Simulation summary

Within r2SCAN+rVV10, amorphous Si$_{22}$C$_{18}$N$_{21}$H$_{39}$ (at.%, 2.007 g/cc) (remark: a learned potential made the glass) is found to have a Cahill–Pohl κ$_{min}$ at 300 K of 1.5 W/m·K, a Cahill–Pohl κ$_{min}$(T → ∞) of 2.0 W/m·K, a v$_{L}$ of 7.45 km s⁻¹ and a S-wave velocity of 4.37 km s⁻¹.